Within TM, YCuO$_3$ (Pm$\bar{3}$m) is found to have an electronic DOS in a window of about ±0.2 eV centered on the Fermi energy of 0.207 states/eV per atom.